Simulation summary

[r²SCAN+rVV10] monoclinic VOF3 (vanadium oxytrifluoride) (Pc): ΔEf = -2.87 eV atom⁻¹
[DFT (r2SCAN)] monoclinic Y2TbSmN4 (P2/m): ΔEf = -1.89 eV atom⁻¹
[r²SCAN+U] orthorhombic FeCa2O4 (Pbam): ΔEf = -2.50 eV atom⁻¹
[r²SCAN+rVV10] orthorhombic NbCs5S4F2 (Amm2): ΔEf = -1.92 eV atom⁻¹